pristine anatase TiO2(101), C atom (bonded to 2 O and C) of intact adsorbed EtCOOH, at a coverage of 0.86/nm²
functional: r2SCAN ΔSCF on r2SCAN+rVV10 geometries
remark: less sure, as electrons probably drifted into a level that the hole pulls down
EB(C 1s) (adsorbate-free surface E_vac = 0, calibrated to one experimental line): 294.74 eV

gas-phase abstraction Co(Me-amd)2 + OH → Co(CH3NC(CH3)NCH2)(Me-amd) + H2O, Me-amd: N,N'-dimethylacetamidinate
functional: r2SCAN-D4//ωB97X-D3(BJ)
remark: the same calculation in ωB97M-V missed its lab check on transition metals' reaction enthalpies; spin-contaminated
reaction enthalpy ΔHr (298 K): -166.1 kJ mol⁻¹

GaN(10-10) with all top-layer Ga and N atoms singly terminated by NH2 and H, respectively, etch step *NH + HF(g) → F (held as an anion, near the surface but with no covalent bond to it) + *NH-H (HF splitting its H-F bond), supercell cross-section 0.99 nm²
functional: r2SCAN+rVV10
theoretical thin-slab bandgap (before the etch step, surface states included): 2.56 eV

HfN (Fm-3m), free-standing 2.25 nm thick (100) film, 10 atomic layers, 300 K, current along [011]
functional: PBEsol on rescaled r2SCAN geometries
remark: not checked against measurements
width-normalised Sharvin conductance GSh/W: 30.5 G₀/nm
ballistic conductance normalised to cross-sectional area: 1.05 ×10¹⁵ S/m²
ballistic conductance per unit area relative to bulk: 0.901
conductivity ratio σ/σ_bulk assuming equal, constant relaxation times: 0.795

amorphous InGaZnO_x (In/Ga/Zn molar ratio 10/1/1), O atom (bonded to 3 In and 1 Ga; 2.55 Å from the defect) at an O vacancy with one H 3.3 Å away (charge -1; as H on metal; the missing O was bonded to 2 Ga and 1 Zn; the metals nearest to the vacant site are Ga at 1.6 Å, In at 2.0 Å, Ga at 2.2 Å, Zn at 3.3 Å and In at 3.7 Å)
functional: DFT-r2SCAN
remark: not checked against measurements; a learned potential made the glass; it may ionize in a larger cell; metals trap two of the electrons, and in HSE06 such forms are almost never as stable as charge +1; includes a lasting rearrangement of the glass; without the cell's charged background, about 0.2 eV higher per unit of positive charge; with the core hole its sign may differ
initial-state O 1s binding energy relative to the average for oxygen in the defect-free film: 0.01 eV
initial-state O 1s core-level shift (CLS) from the same atom's binding energy in the pristine structure: -0.20 eV

wurtzite AlN (P63mc), Mg on Al's site next to Sc on Al's site, charge -1, atom: Sc with 4 N at 2.00 to 2.09 Å, part of the defect
functional: PBEsol ΔSCF on r2SCAN geometries
remark: such values missed their lab check, which had only other elements
Sc 2p binding energy minus that of scandium substituting for aluminum in charge state 0: -0.64 eV

diamond-cubic Ge (Fd-3m), substitutional B atom paired with a substitutional N atom (BGe–NGe), at the measured lattice, charge 0, C3v symmetry, local vibrational mode: the 2nd highest of 3, 2-fold degenerate
functional: DFT-r2SCAN
fractional contribution of the defect's nitrogen atom to the kinetic energy of the mode: 0.92
fraction of the mode's kinetic energy on a Ge atom 1.96 Å from the defect's N atom (largest fraction among 3 such atoms): 0.03
kinetic energy fraction of the mode localized on the 2nd largest contributor of the 3 Ge neighbors at 1.96 Å from the defect N: 0.02
3rd largest fractional contribution to the mode kinetic energy among the 3 Ge neighbors 1.96 Å away from the N of the defect: 0.02

glassy Hf2Si2O5N2, reaction Hf-O + HCl → Hf-Cl + H-O of one molecule with one Hf-O bond, at one 2.02 Å bond picked for a low transition state, with the attacked Hf bonded to 3 O and 2 N, and the leaving O to 1 Si and 1 Hf at an angle of 104° to the bond
functional: r2SCAN+rVV10
remark: a learned potential made the glass
zero-point vibrational energy correction for the pre-reactive complex with respect to the separated molecule and glass: 0.07 eV

hcp Ru Σ7 (21-30)[0001] symmetrical tilt grain boundary with Pt impurity, most stable solute configuration, Γ = 1/0.61 atoms/nm²
functional: DFT-r2SCAN
solute-to-nearest-Ru distance for the Pt solute: 2.66 angstrom
Bader charge on the Pt solute atom: -0.52 e
Voronoi volume of the Pt solute: 17.0 Å3

amorphous InGaZnO_x (In/Ga/Zn molar ratio 2/1/3), O atom (bonded to 1 In and 2 Zn; 3.73 Å from the defect) at interstitial H (charge -1; as a hydroxyl; nearest metals Zn at 2.4 Å, Zn at 2.5 Å, Ga at 2.5 Å, In at 2.8 Å and Ga at 3.0 Å)
functional: LAK on r2SCAN geometries
remark: such values missed their lab check; a learned potential made the glass; metals trap two of the electrons, and in HSE06 such forms are almost never as stable as charge +1; includes a lasting rearrangement of the glass
C_Q (e²qQ/h) of ¹⁷O: 4.85 MHz

baddeleyite-type HfO2, S substituting for O paired with a H interstitial defect (S_O–H_i), charge +3, on the O site with 3 Hf at 2.04 to 2.14 Å, atom: Hf with 6 O at 2.02 to 2.30 Å and 1 S at 2.50 Å, 2.3 Å from the defect
functional: r2SCAN ΔSCF
remark: such values missed their lab check, which had only other elements; the frozen core may make Hf's shifts 10 to 20% too large
Hf 4f core-electron binding energy shift (ΔCEBE) relative to the pristine lattice: 0.63 eV
initial-state Hf 4f binding-energy shift with respect to the pristine crystal: 0.76 eV
ΔEB(Hf 4f) due to final-state effects (vs. the pristine host): -0.13 eV

amorphous InGaZnO_x (In/Ga/Zn molar ratio 3/2/1), O atom (bonded to 1 In and 2 Ga; 3.13 Å from the defect) at an O vacancy (charge +2; the missing O was bonded to 2 In and 1 Ga; nearest metals Ga at 2.3 Å, In at 2.5 Å, In at 2.6 Å, Zn at 2.9 Å and In at 3.1 Å)
functional: HSE06 on r2SCAN geometries
remark: such values missed their lab check; a learned potential made the glass
C_Q (e²qQ/h) of ¹⁷O: 4.11 MHz

zinc-blende-type AlN alloyed with Sr and Sn at cation fractions of 12.5% and 12.5%, respectively, σ = 0, single SQS configuration, Al36Sr6Sn6N48
functional: DFT-PBEsol
remark: not checked against measurements
E − Ewz: 37.4 meV per formula unit

glassy Zn2SiO4, reaction Zn-O + HF → Zn-F + H-O of one molecule with one Zn-O bond, single 2.04 Å bond chosen for low ETS, 5 O around the attacked Zn, 1 Si and 2 Zn around the leaving O, whose other bonds make 104° and 125° with this one
functional: r2SCAN+rVV10
remark: this method missed its lab check on reaction energies; a learned potential made the glass; other bonds change too; the search is unsure in glasses with a metal; the molecule falls apart with no barrier
energy of reaction from the separated gas molecule and glass, negative when energetically favored: -1.06 eV

BN (F-43m), H interstitial defect (H_i), charge 0, C3v symmetry, atom: the defect's H, with 1 N and 1 B as neighbours
functional: DFT-r2SCAN
N–H–B bond angle: 180 degrees
d(H···N) to the closest acceptor that N–H points towards: 2.07 angstrom
nitrogen–nitrogen distance from the donor to the closest acceptor that its N–H bond points towards: 2.9 angstrom
∠N–H···N (nearest acceptor faced by N–H): 133 degrees

cubic ZnS, Si substituting for S (SiS)
functional: DFT-HSE06
remark: a charge may not be stable; the host's gap may be too narrow
(2+/+) CTL above the VBM: 0.93 eV
(2+/+) CTL below the CBM: 2.45 eV
(+/0) CTL above the VBM: 1.13 eV
(+/0) CTL below the CBM: 2.25 eV

solid Al(CNtBu)(tBu)3, P21/c molecular crystal with 8 formula units in the primitive unit cell
functional: rev-vdW-DF2
remark: this method missed its lab check on differences between like compounds; this functional's sublimation energies depend on the pseudopotentials
ΔE_sub (static, no vibrations): 117.4 kJ mol⁻¹
enthalpy of sublimation at 298 K, estimated as the static sublimation energy minus 2RT: 112.4 kJ mol⁻¹
intermolecular cohesive energy (molecules fixed in their crystal conformation): 120.0 kJ mol⁻¹
single-molecule energy change on optimisation in vacuo from the solid-state geometry: -2.7 kJ mol⁻¹

the reaction RhCl(CO)* → RhCl* + CO* on Rh(211) precovered with 5.6 CO per nm², 1.07 nm² cell
functional: rev-vdW-DF2
remark: this method puts whole depositions too far uphill; an adsorbed state may be short-lived
ΔrE for separately adsorbed species: 0.00 eV

RuF5* → RuF4* + F* step on CsCl-type RuSi(110) with Ru/Si termination and a CH3 precoverage of 7.2 nm⁻², cell cross-section 0.97 nm^2
functional: harmonic transition-state theory on optB88-vdW//rev-vdW-DF2
remark: the same calculation in rev-vdW-DF2 missed its lab check on clean surfaces' barriers; the saddle has no imaginary mode on a rigid slab; the surface itself rearranges; the layer rearranges into a higher form than its reference, and a lower one may exist; the saddle is mainly another motion than the bond's breaking; may be too fast, as any rise to the separated fragments isn't counted
log10 γ (reaction probability per gas-phase collision with the surface, no blocking by the layer, 300 °C): 0.0

Al interstitial in a-Ge2As3Se5, averaged over the lowest-energy site in each cell
functional: PBEsol on r2SCAN geometries
remark: not checked against measurements; a learned potential made the glass; the guest binds to a flaw of the glass in some cells; a charge between them is left out, as it didn't stay on the guest; inside a band
(3+/+) CTL above the VBM: -0.25 eV

glassy SiO_x at x = 1.75 (Si40O70 structural model), reaction Si-O + HBr → Si-Br + H-O of one molecule with one Si-O bond, at one 1.64 Å Si–O bond picked for a low product, with the attacked Si bonded to 4 O, and the leaving O to 2 Si at 128° to the bond, with the molecule next to it before reaction
functional: r2SCAN+rVV10
remark: the glass is a bond-switching model
partial charge of the attacked silicon from Bader analysis: 3.26 e
QTAIM charge of the leaving O atom: -1.63 e
Bader charge of the molecule-derived Br: -0.15 e
net Bader charge on the transferring H: 0.17 e

(101) surface of α-cristobalite SiO2 at a coverage of 4.9 NH2 nm⁻², reaction N-H* + SiH2(NEt2)2 → N-SiH2(NEt2)* + HNEt2 (first ligand exchange), slab area 1.63 nm² per cell
functional: r2SCAN+rVV10
remark: the surface is metastable, as it has a lower form
top of the slab's occupied states referenced to vacuum before the step: -5.93 eV
energy of the slab's lowest unoccupied state relative to the vacuum level before reaction: -0.50 eV
ε_HOMO of the product slab relative to the vacuum level after removal of any volatile product: -4.96 eV
E_LUMO of the reacted slab vs. vacuum (any gas-phase product removed): -0.55 eV

dissociation of adsorbed RuCl4 into adsorbed RuCl3 and Cl on the Al/Ru-terminated RuAl(110) surface
functional: RPBE//rev-vdW-DF2
remark: it probably has a faster way to split
transition-state energy relative to the adsorbed reactant: 0.50 eV
ETS relative to the gas-phase reactant: -3.55 eV

a shorted capacitor of polar (Pca21) Hf0.5Zr0.5O2 (001) between Ti-ended TiN(111) electrodes, 8 cation planes thick, ordered alloy, rock-salt TiN strained to fit the film, abrupt single-domain model, polarization counted from cubic fluorite, with 1/2 O added and 1/2 H added for each outermost cation at its top interface
functional: TASK on r2SCAN+rVV10 geometries
remark: not checked against measurements; such voltages were far off in lab checks, mostly with the wrong sign
built-in potential at zero displacement field (top minus bottom electron barrier): 0.26 V